First-principles data

RPBE ΔSCF on r2SCAN+rVV10 geometries gives a Hf atom (in C6H18HfN3; bonded to 3 N, and to 2 W of the surface) of the adsorbed product of the step Hf(NMe2)4 → Hf(NMe2)3* + NMe2* on adsorbate-free W (110) facet (θ = 0.88 nm⁻²) (remark: not checked against measurements; the product may have lower forms; less sure for a transition metal in a compound) a core-level Hf 4f7/2 binding-energy shift (relative to Hf bonded to 4 N in gaseous Hf(NMe2)4, after adding the adsorbate-free surface's work function) of -0.54 eV.
LAK with a full core hole on r2SCAN geometries gives an O atom (of a hydroxyl; neighbours In at 2.08 Å (which has 5 O), In at 2.19 Å (6 O); H at 0.970 Å; 0.97 Å from the defect) at interstitial H (charge +1; as a hydroxyl; nearest metals In at 2.6 Å, In at 2.6 Å, Ga at 2.8 Å, In at 2.8 Å and In at 3.2 Å) in amorphous In-Ga oxide (In:Ga = 3:1) (1 eV broadening, energy scale calibrated to ZnO's measured peak) (remark: such values missed their lab check; a learned potential made the glass; includes a lasting rearrangement of the glass) an onset of the O K-edge absorption (where the cross-section reaches 0.25 Mb) of 533.23 eV, a centroid of the O K-edge absorption (over 528 to 548 eV) of 538.99 eV, a peak energy of the O K-edge absorption (1st of 3 peaks) of 535.1 eV, a peak energy of the O K-edge absorption (2nd of 3 peaks) of 538.4 eV and a peak energy of the O K-edge absorption (3rd of 3 peaks) of 544.2 eV.
r2SCAN+rVV10 gives SiMeCl3 adsorbed on bare NiSi(010), in the setting Pnma, whose b is the shortest axis (coverage 0.89 per nm², reacted: split into SiCH3Cl2 (on Ni and Si) and Cl (on Si), 1 Si-Cl bond opened) (remark: not checked against measurements; the thin slab distorts; the surface is metastable, as it has a lower form; other products may be lower) a reactive adsorption energy from the gas (negative if exothermic) of -2.09 eV.
GGA-PBEsol predicts that ZrO<sub>2</sub> in the tetragonal P42/nmc phase (lattice-matched to the polar phase's (101) plane under -3% biaxial strain, in its own preferred orientation by energy) (remark: not checked against measurements) has a computed band gap of 4.0 eV.
r2SCAN+rVV10 gives an SnS-type monolayer of SnSe (at -2% strain along the armchair axis with the other axis held, relaxed from a polar start) (remark: not checked against measurements) a shortest Sn-Se distance (Sn with 5 neighbors) of 2.69 Å and a longest Sn-Se distance (Sn with 5 neighbors) of 3.27 Å.
PBEsol on rescaled r2SCAN geometries gives a freestanding (111) thin film (t = 1.24 nm) of NiSi<sub>2</sub> (nickel disilicide) (Fm-3m) (atomic layers: 12, termination: Si on Ni (both surfaces), as-cut outer layer spacing: 0.78 Å, adsorbate: O (ordered, top surface), coverage: 8 atoms/nm²) a density of states at the Fermi level (per atom of the conductor) of 0.306 states/(eV atom).
transition-state theory on r2SCAN+rVV10 predicts that the reaction O-H* + HfCl4 → O-HfCl3* + HCl on wz-CoO(0001) with 5.7 bridging OH nm⁻², as a model of the native oxide on cobalt (supercell area 1.40 nm², p<sub>gas</sub> = 10 Pa) (remark: not checked against measurements; other bonds change too; with estimated vibrations) has a Arrhenius activation energy of desorption of the gaseous product (250 °C) of 0.33 eV, a log10 of the prefactor of desorption of the gaseous product in s⁻¹ (250 °C) of 15.9 and a log10 of the rate constant of desorption of the gaseous product in s⁻¹ (250 °C) of 12.7.
RPBE//rev-vdW-DF2 gives MoOI<sub>2</sub> adsorbed on Si-terminated t-MoSi<sub>2</sub>(112) (remark: the same calculation in rev-vdW-DF2 missed its lab check; some starts fell apart, so it may be short-lived) an adsorption energy (negative if bound) of -2.96 eV and a formation energy (against Mo(s), HI(g), H2O(g) and H2(g)) of -2.53 eV.
DFT-LDA predicts that polar orthorhombic (Pca21) Hf0.5Zr0.5O2 with Ge on 3.12% of the cation sites and uncompensated vacancies on 1.56% of the O sites (stress-free, one quasi-random Zr16Hf15GeO63 cell, uniform polarization reversal with oxygen crossing the cation planes, through Pbcm) (remark: not checked against measurements) has a switching barrier of 140.1 meV per formula unit, an energy of the reversed state relative to the start, with the dopants left in place of 1.0 meV per formula unit and a spontaneous polarization (half the charge switched along c) of 68.1 μC/cm².
ωB97M-V//ωB97X-D3(BJ) predicts that S atom loss from gaseous CS<sub>2</sub> to form CS (remark: not checked against measurements) has a bond dissociation energy at 0 K of 4.59 eV.
rev-vdW-DF2 predicts that the reaction Al(CH3)3Cl* → Al(CH3)3* + Cl* on Al-terminated RuAl(100) has a Al-Cl distance in the transition state (breaking bond) of 3.37 Å, a magnitude of the transition state's imaginary frequency (rigid slab) of 26 cm-1, a net Bader charge on the adsorbate in the transition state of -1.13 e and a zero-point correction to the forward barrier of 0.00 eV.
r2SCAN-D4//ωB97X-D3(BJ) predicts that the gas-phase dissociative electron attachment e⁻ + SiCl2(OiPr) → SiCl(OiPr) + Cl⁻ (remark: not checked against measurements) has a thermochemical threshold energy at 0 K of -0.56 eV.
optB88-vdW//rev-vdW-DF2 predicts that the H-transfer step from adsorbed CH<sub>3</sub>C(CH)O to the Mo(110) surface, CH<sub>3</sub>C(CH)O* → CH<sub>3</sub>C(C)O* + H* (remark: not checked against measurements) has a reaction energy (each species adsorbed separately) of -0.32 eV.
r2SCAN+rVV10 gives Fe-substituted polar orthorhombic ZrO<sub>2</sub> with Fe on 6.25% of cation sites and 1.56% of the O sites vacant to compensate it (σ = 0, single SQS configuration, Zr<sub>30</sub>Fe<sub>2</sub>O<sub>63</sub>) a mean Born effective charge of Fe of 3.76 e, a mean Born effective charge of Zr of 5.37 e and a mean Born effective charge of O of -2.68 e.
B2GP-PLYP-D3(BJ)//ωB97X-D3(BJ) gives the ionizing collision of an electron with a free MnO<sub>2</sub>F molecule producing MnO<sub>2</sub> + F⁺ + 2e (remark: not checked against measurements; a ground state's spin is unsure; spin-contaminated) a thermochemical threshold energy at 0 K of 22.12 eV.
HSE06 on r2SCAN geometries predicts that an O atom (bonded to 1 Ga and 2 Zn; 2.73 Å from the defect) at interstitial H (charge -1; as a hydroxyl; nearest metals Zn at 2.3 Å, Zn at 2.4 Å, In at 2.5 Å, Zn at 2.8 Å and Zn at 3.1 Å) in amorphous indium gallium zinc oxide with an atomic ratio of In:Ga:Zn = 1:1:2 (remark: such values missed their lab check; a learned potential made the glass; metals trap two of the electrons, and in HSE06 such forms are almost never as stable as charge +1) has a quadrupole coupling C_Q of ¹⁷O of -4.33 MHz.
BEEF-vdW on rev-vdW-DF2 geometries predicts that an ordered monolayer of the sulfonic acid C4H10O3S (R-SO3H → RSO3* + H*, R = butyl, H* on a surface anion) on bare α-Al2O3(0001) (remark: not checked against measurements; a small difference, which magnifies errors) has a reaction energy per added molecule (on going from 2.56 to 3.41 per nm², negative if favourable) of -3.8 eV and a reaction energy per added molecule (on going from 3.41 to 5.11 per nm², negative if favourable) of -0.4 eV.
r²SCAN gives P on N's site in β-Si3N4 (P63/m) (charge 0, on the N site with 3 Si at 1.73 to 1.74 Å) a Bader charge of Si (mean over 3 atoms 2.1 Å from the defect's centre) of 2.93 e, a Bader charge of N (mean over 4 atoms 2.8 Å from the defect's centre) of -2.30 e, a Bader charge of Si (one atom 3.0 Å from the defect's centre) of 3.08 e, a Bader charge of N (mean over 2 atoms 3.1 Å from the defect's centre) of -2.31 e, a Bader charge of N (one atom 3.3 Å from the defect's centre) of -2.33 e and a Bader charge of N (mean over 2 atoms 3.4 Å from the defect's centre) of -2.31 e.
PBE0-D3(BJ) predicts that the gas-phase reaction Cu(hfac)2 → Cu(hfac) + hfac (hfac: hexafluoroacetylacetonato) (remark: not checked against measurements) has a bond dissociation enthalpy at 298 K of 319.4 kJ/mol and a reaction entropy at 298 K and 1 bar of 221 J/(mol K).
Measurements on ZrAl3 (phase not stated) find a work function of 3.31 eV (1400 K, approximate). RPBE//rev-vdW-DF2 gives the (101) surface of ZrAl3 (I4/mmm) (outer planes as cut: Al/Al/Al/Zr at depths of 0.0/0.5/1.0/1.5 Å, axes: 4.0 × 4.0 × 17.3 Å) (remark: not checked against measurements) a work function of 4.5 eV.
r2SCAN+rVV10 gives a freestanding (001)-oriented Hf<sub>0.5</sub>Zr<sub>0.5</sub>O<sub>2</sub> thin film 6 cation layers thick, cut from the ferroelectric orthorhombic Pca2_1 phase ([001] polar axis, alternating Hf/Zr cation planes, OH⁻ adsorption on the positive face and H⁺ adsorption on the negative face, 1 of each per 53 Å² (1×2) cell) (remark: not checked against measurements) a mean bond length in cation layer 1 (counted from the polarization's positive face) of 2.075 Å, a mean bond length in cation layer 2 (counted from the polarization's positive face) of 2.136 Å, a mean bond length in cation layer 3 (counted from the polarization's positive face) of 2.128 Å, a mean bond length in cation layer 4 (counted from the polarization's positive face) of 2.147 Å, a mean bond length in cation layer 5 (counted from the polarization's positive face) of 2.148 Å and a mean bond length in cation layer 6 (counted from the polarization's positive face) of 2.065 Å.
HSE06-D3(BJ)//r2SCAN+rVV10 gives the reaction H* + H* → H2(g) (recombinative desorption) at the two atoms of one dimer (Si-H and Si-H) on otherwise clean Si(001)-2×1, strained by +3.0% in its plane (2.51 nm² cell) (remark: not checked against measurements) a reaction energy (to the separated products) of 2.11 eV, a reaction energy (to the adsorbed products, before desorption) of 2.03 eV and a desorption energy of the gaseous product of 0.08 eV.
HSE06 (partly with r2SCAN force constants) + T-matrix and Boltzmann transport predicts that Si on P's site in zinc-blende BP (F-43m) (charge -1, no free-carrier scattering) (remark: the same calculation in r2SCAN missed its lab check on dopants that give free carriers; the change in the bonds probably reaches beyond the atoms calculated) has a threshold defect concentration (lowering the lattice thermal conductivity at 300 K by 10%) of 1.5e+20 cm⁻³.
r²SCAN gives the fcc Cu(111) / 4 atomic planes of CsCl-type NiAl(110) / fcc Cu(111) junction (stack listed bottom to top, 16:8:16 surface unit cells, maximum strain 3.3%, twist between close-packed rows of successive crystals 10° then 10°, leads aligned) (remark: an idealized interface) a net Bader charge per area of the lower Cu of -3.0 e/nm², a net Bader charge per area of the NiAl of 6.0 e/nm² and a net Bader charge per area of the upper Cu of -3.0 e/nm².
HSE06-D3(BJ)//r2SCAN+rVV10 with a CCSD(T) cluster correction predicts that the etch step (*O)3Si(OH) + H2O(g) + H2O(g) → (*O)2Si(OH)2 + *OH + H2O(g) (H2O breaking the Si-O back bond, with a second H2O as the proton's relay) on amorphous SiO<sub>2</sub> with a surface OH density of 4.1 nm⁻² (scission of the 1.64 Å bond at the Si with starting Si-O bonds of 1.60, 1.63, 1.64 and 1.64 Å, in-plane cell area 1.45 nm²) (remark: not checked against measurements; a better way to the gas may need less; one patch of a glass that a learned potential made; one site of one small amorphous model; the surface is metastable, as it has a lower form) has a desorption energy of the gaseous product of 0.35 eV.
r2SCAN ΔSCF predicts that interstitial H next to interstitial O in 4H-SiC (P63mc) (4H polytype, charge -1, atom: O with 1 C at 1.41 Å and 1 Si at 1.63 Å, part of the defect) (remark: such values missed their lab check) has a core-level O 1s binding-energy shift (relative to O on C's site at charge +2) of -3.17 eV, an initial-state part of the O 1s shift (relative to O on C's site at charge +2) of -3.86 eV and a final-state (screening) part of the O 1s shift (relative to O on C's site at charge +2) of 0.69 eV.
r²SCAN gives the (21-31) twin boundary in WC-type TaN (remark: not checked against measurements) a work of separation to the crystal's plain, relaxed faces of 3.83 J/m² and a work of cleaving the perfect crystal on the boundary's planes of 6.72 J/m².
LAK on r2SCAN geometries predicts that an O atom (bonded to 2 In and 2 Zn; 3.65 Å from the defect) at an O vacancy holding one H (charge -1; as H on metal; the missing O was bonded to 4 Zn; nearest metals Zn at 1.3 Å, Zn at 1.7 Å, Zn at 1.7 Å, Zn at 2.8 Å and In at 3.3 Å) in amorphous In-Zn oxide (In:Zn = 1:3) (remark: such values missed their lab check; a learned potential made the glass; it may ionize in a larger cell; metals trap two of the electrons, and in HSE06 such forms are almost never as stable as charge +1; includes a lasting rearrangement of the glass) has a quadrupole coupling C_Q of ¹⁷O of -1.60 MHz.
ωB97M-V//ωB97X-D3(BJ) gives the gas-phase ion-pair formation e⁻ + AlMe(OEt) → Al(OEt)⁺ + CH3⁻ + e⁻ (remark: not checked against measurements) a thermochemical threshold energy at 0 K of 9.93 eV.
HSE gives tetragonal (P42/nmc) Hf<sub>0.5</sub>Zr<sub>0.5</sub>O<sub>2</sub> doped with 3.12 at.% C (cation basis) (σ = 0, single SQS configuration, Zr<sub>16</sub>Hf<sub>15</sub>CO<sub>64</sub>) (remark: the same calculation in r2SCAN+rVV10 missed its lab check; the tetragonal cell is distorted, and is tetragonal only on average) a mean static permittivity (at fixed strain) of 31.1, a lowest principal static permittivity (at fixed strain) of 19.7, a middle principal static permittivity (at fixed strain) of 33.8 and a highest principal static permittivity (at fixed strain) of 39.7.
r2SCAN+rVV10 predicts that NH2 adsorbed on bare Cu2O(111) (coverage 0.81 per nm², intact) (remark: distant slab atoms move, so it may depend on the cell's size; the surface is metastable, as it has a lower form) has a deformation energy of the surface of 0.44 eV, a deformation energy of the adsorbate of 0.03 eV, an interaction energy of the deformed adsorbate and surface of -3.32 eV, a nonlocal dispersion term of the adsorption energy of -0.13 eV, a zero-point energy change on adsorption of 0.20 eV and a highest harmonic wavenumber of the adsorbate of 3543 cm-1.
r2SCAN+rVV10 gives rock salt GaN with B on 2.08% of the cation sites (stress-free, one quasi-random Ga47BN48 cell) a volume per cation site of 18.70 Å³.